Simulation summary

orthorhombic barium fluoride, (001)-oriented surface, 16.0 Å film
functional: DFT-PBEsol
electron affinity: 0.87 eV

orthorhombic lithium indium tantalum nitride LiInTa2N4 in F222, No. 22
functional: DFT-PBEsol
volume: 10.5 Å³/atom

Ni3Al4 in C2/m, (001) surface, 4.6 Å film
functional: DFT-PBEsol
work function: 4.21 eV

K2NiF4-type barium orthoplumbate, (001)-oriented surface, 6.7 Å film
functional: DFT-PBE
surface energy: 0.54 J/m2

monoclinic Sn4S3Se in Pm, No. 6, nanosheet, 1 layer
functional: rev-vdW-DF2
formation energy: -0.49 eV/atom

hexagonal strontium aluminum germanide SrAlGe in P-6m2, No. 187, (11-20)-oriented surface, 10.7 Å film
functional: DFT-r2SCAN
mean distance to the nearest neighbour: 2.776 Å
distance between the film's outermost nuclei: 9.130 Å
shortest distance between two atoms: 2.445 Å

indium antimonide (InSb), thin film exposing the (110) face, about 12 Å thick
functional: PBE+D3(BJ)
electron affinity: 3.70 eV

Pt4SeS3Te4, nanosheet
functional: DFT-PBEsol
remark: doubtful
ionization energy: 6.07 eV

monoclinic Sn3Si2Ge11 in Pm, No. 6
functional: r²SCAN+rVV10
formation energy: 0.07 eV/atom

ScGe2SbTe5 in P3m1
functional: LDA (VWN)
calculated widest gap near the Fermi level: 0.450 eV
calculated gap between filled and empty levels: 0.450 eV

orthorhombic sodium zinc cadmium sulfide Na4ZnCdS4 in I222, No. 23
functional: MACE-MPA-0 (machine-learned potential)
volume: 23.4 Å³/atom

triclinic Cs2Ga2Te3S in P1, No. 1
functional: DFT-PBE
mean electron effective mass: 0.66 m_e

rhombohedral platinum bismuth antimonide Pt2Bi3Sb in R-3, No. 148, (0001)-oriented surface, 11.9 Å film
functional: DFT-PBE
remark: doubtful: it includes the strain energy of another functional's geometry
surface energy: 0.89 J/m2

monoclinic Ga4PAs3 in Cm, No. 8, (010)-oriented surface, 8.0 Å film
functional: PET-OMAD-S+D3(BJ) (machine-learned potential)
surface energy: 0.98 J/m2

zinc-blende magnesium selenide in F-43m, No. 216, I-on-Se substitution (I(Se)), 12.5% I
functional: DFT-PBEsol
remark: doubtful: the moment doesn't fit the electron count, so bands are partly filled on this k-mesh
net spin moment of the cell: 0.500 μB
largest spin moment on one atom: 0.012 μB

fluorite CdF2 in Fm-3m, (111) surface, 15.6 Å film
functional: HSE06@PBE
electron affinity: 4.71 eV
observed: CdF2 (fluorite, Fm-3m): electron affinity = 4 eV (single crystal, photoemission yield)